* Pd2Au5AgHg [Cm]: LDA density of states N(E) averaged over approximately EF ± 0.4 eV 0.346 states/eV per atom
* Ca1 Mg11 Pd1 [C2/m, #12], Cd substitutional on Mg (next to 10 Mg), 9.09% Cd-doped: r²SCAN density of states N(E) averaged over approximately EF ± 0.4 eV 0.428 states/eV per atom
* Ca5 Sr3 [Cmmm, #65], Hf substitutional on Ca (site 2 of 3), sublattice concentration 1/20: r²SCAN density of states N(E) averaged over approximately EF ± 0.4 eV 1.221 states/eV per atom
* La2Ni2GeAs [P-6m2], In substituting for Ge, 1 in 4: r²SCAN+rVV10 density of states N(E) averaged over approximately EF ± 0.4 eV 0.685 states/eV per atom
* YSi2 [P6/mmm], Sn substituting for Y, 1 in 8: r²SCAN density of states N(E) averaged over approximately EF ± 0.4 eV 0.481 states/eV per atom
* Ca2RuRh3Si4 [P-4m2], neutral Ru interstitial, 30-atom cell: OFR2 density of states N(E) averaged over approximately EF ± 0.4 eV 0.387 states/eV per atom
* Y4N3 [Pm-3m], O substituting for N, 1 in 24: GGA-PBEsol (remark: doubtful) density of states N(E) averaged over approximately EF ± 0.4 eV 0.343 states/eV per atom
* Nb1 Pt1 S4 [P-3m1, #164], Sb substitutional on S (next to 3 Nb), sublattice concentration 1/16: rVV10 density of states N(E) averaged over approximately EF ± 0.4 eV 0.359 states/eV per atom
* As3 Mo4 P1 [Pm, #6], neutral interstitial As, supercell of 32 atoms: HSE density of states N(E) averaged over approximately EF ± 0.4 eV 0.442 states/eV per atom
* C8 Si5 Ta3 [P3m1, #156], Nb substitutional on Ta (site 1 of 3), 16.7% Nb-doped: r²SCAN density of states N(E) averaged over approximately EF ± 0.4 eV 0.292 states/eV per atom
* Co3 Ni1 Ti2 [R-3m, #166]: r²SCAN (remark: doubtful: the cells may be in different spin or electronic states, so their differences needn't come from the stated change) density of states N(E) averaged over approximately EF ± 0.4 eV 1.306 states/eV per atom
* Rh3 Ti1 [Pm-3m, #221], Y substitutional on Ti, 25% Y-doped: r²SCAN+rVV10 density of states N(E) averaged over approximately EF ± 0.4 eV 0.853 states/eV per atom
* Au3Ag7Sn [P3m1]: vdW-DF2 density of states N(E) averaged over approximately EF ± 0.4 eV 0.296 states/eV per atom
* L12 TiPd3 [Pm-3m, #221], Na substitutional on Ti, 25% Na-doped: TPSS (remark: doubtful: the average over energy may be far from the value at the Fermi level itself, and can even change the other way) density of states N(E) averaged over approximately EF ± 0.4 eV 0.674 states/eV per atom
* CdI2-type zirconium ditelluride, Ir substitutional on Zr, sublattice concentration 1/9: BEEF-vdW density of states N(E) averaged over approximately EF ± 0.4 eV 0.295 states/eV per atom
* Cu8 Mg1 Y3 [Cm, #8], neutral vacancy on the Cu sublattice (site 1 of 4), supercell of 36 atoms: r²SCAN density of states N(E) averaged over approximately EF ± 0.4 eV 0.581 states/eV per atom
* Ti3SnN [Cmcm]: WC density of states N(E) averaged over approximately EF ± 0.4 eV 0.639 states/eV per atom
* Ge4 Si3 Ta1 [P-43m, #215]: r²SCAN density of states N(E) averaged over approximately EF ± 0.4 eV 0.479 states/eV per atom, mixing energy relative to SiGe and TaGe in the F-43m structure 153.5 meV per atom
* As1 In5 Sb4 [C2/m, #12], neutral vacancy on the Sb sublattice (site 1 of 2), supercell of 30 atoms: SOGGA density of states N(E) averaged over approximately EF ± 0.4 eV 0.507 states/eV per atom
* Cr1 Zn1 Zr2 [P4/mmm, #123]: r²SCAN density of states N(E) averaged over approximately EF ± 0.4 eV 1.089 states/eV per atom
* Ag5 Pd2 [C2/m, #12], Cu substitutional on Ag (site 1 of 3), sublattice concentration 1/20: GGA-PBEsol density of states N(E) averaged over approximately EF ± 0.4 eV 0.290 states/eV per atom
* Ag1 Cu2 Pd3 [P4/mmm, #123], neutral vacancy on the Cu sublattice, supercell of 24 atoms: HSE (remark: doubtful) density of states N(E) averaged over approximately EF ± 0.4 eV 0.521 states/eV per atom
* C2 N5 Ti7 [R-3m, #166]: WC density of states N(E) averaged over approximately EF ± 0.4 eV 0.365 states/eV per atom
* hexagonal PtSn: GGA-PBEsol density of states N(E) averaged over approximately EF ± 0.4 eV 0.354 states/eV per atom